DFT results

Compound & System & Method & Remark & Isotropic ¹¹⁵In hyperfine coupling [MHz] & Principal ¹¹⁵In hyperfine value (smallest in size) [MHz] & Principal ¹¹⁵In hyperfine value (middle in size) [MHz] & Principal ¹¹⁵In hyperfine value (largest in size) [MHz] \\
\hline
amorphous In-Ga-O with In:Ga = 1:1 & In atom (neighbours O at 2.01, 2.06, 2.09, 2.27 and 2.54 Å; nearest metal Ga at 3.30 Å; 3.92 Å from the defect) at an O vacancy with one H 3.2 Å away (charge 0; as H on metal; the missing O was bonded to 1 In and 2 Ga; the metals nearest to the vacant site are In at 1.6 Å, Ga at 2.0 Å, Ga at 2.7 Å, Ga at 3.5 Å and In at 3.7 Å) & HSE06 on r2SCAN geometries & not checked against measurements; a learned potential made the glass; this method's Ga and In couplings were 30 to 70% too small in two measured radicals; the isotropic part lacks core polarization; this form is never the stable one in HSE06 & 55.1 & 53.0 & 53.1 & 59.2 \\